DFT results

Within DFT (r2SCAN), Tl2WO3(TeO3) in R3m is found to have a density of 8.38 g/cm³, an energy above competing phases of 82 meV/atom and a cohesive energy of 4.63 eV/atom. LaBiTe2 in P4/mmm was studied in r²SCAN+rVV10, where its density equals 7.26 g/cm³, its cohesive energy equals 3.87 eV/atom and its states at Fermi level equals 0.563 per eV per atom. tetragonal AlInNa2S4 in I-4 was studied in r²SCAN+rVV10, where its density equals 2.75 g/cm³, its energy above competing phases equals 34 meV/atom and its cohesive energy equals 3.85 eV/atom. Within r²SCAN+rVV10, monoclinic Th3LaC8 in C2 is found to have a density of 8.12 g/cm³, an energy above competing phases of 5 meV/atom, a cohesive energy of 7.46 eV/atom and a states at Fermi level of 0.31 per eV per atom. rhombohedral Zn2MgTeO6 in R3 was studied in DFT (r2SCAN), where its density equals 5.91 g/cm³, its energy above competing phases equals 20 meV/atom and its cohesive energy equals 4.15 eV/atom. tetragonal Be4ThLaB4 in P4/mmm was studied in DFT (r2SCAN), where its density equals 6.30 g/cm³, its energy above competing phases equals 252 meV/atom, its cohesive energy equals 5.13 eV/atom and its states at Fermi level equals 0.18 per eV per atom. Within DFT (PBEsol), monoclinic NaTe2O6 in C2/m is found to have a density of 4.43 g/cm³. Within DFT (r2SCAN), tetragonal Ga4MoLi2 in I4/mmm is found to have a density of 5.86 g/cm³, a cohesive energy of 3.11 eV/atom and a states at Fermi level of 0.272 per eV per atom. monoclinic Cr2PbSe4 in P2/m was studied in DFT (r2SCAN), where its density equals 6.15 g/cm³, its cohesive energy equals 3.59 eV/atom and its states at Fermi level equals 0.015 per eV per atom. orthorhombic NbCs2O2N in Pnma was studied in r²SCAN+rVV10, where its density equals 4.67 g/cm³, its energy above competing phases equals 3 meV/atom and its cohesive energy equals 5.10 eV/atom. Within r²SCAN+U+rVV10, rhombohedral CrInO3 in R-3 is found to have a density of 6.41 g/cm³ and an energy above competing phases of 40 meV/atom. Within r²SCAN+rVV10, tetragonal TaAu3Te4 in I-42m is found to have a density of 8.79 g/cm³, an energy above competing phases of 236 meV/atom and a cohesive energy of 3.69 eV/atom. tetragonal YTlLi2O4 in I-4m2 was studied in DFT (r2SCAN), where its density equals 6.42 g/cm³, its energy above competing phases equals 42 meV/atom and its cohesive energy equals 4.77 eV/atom. Within r²SCAN+rVV10, monoclinic MoO3·H2O in C2 is found to have a density of 3.70 g/cm³, an energy above competing phases of 12 meV/atom and a cohesive energy of 4.79 eV/atom. Measurements on H2MoO4 (phase not stated) find a density of 3.112 g/cm³. Within DFT (PBEsol), AlMoB MAB phase is found to have a density of 6.46 g/cm³ and a states at Fermi level of 0.24 per eV per atom. Experimentally, AlMoB (Cmcm) has a density of 6.373 g/cm³. Within DFT (r2SCAN), trigonal ThC4 in P-3m1 is found to have a density of 6.74 g/cm³, an energy above competing phases of 159 meV/atom, a cohesive energy of 7.36 eV/atom and a states at Fermi level of 0.20 per eV per atom.